DFT results

* hcp Al (space group P6$_{3}$/mmc), [0001] axis strained uniaxially by -0.8%: HSE12s calculated band gap 0.0 eV; vs experiment: unstrained Al (phase not stated): band gap = 0 eV (a metal, no gap)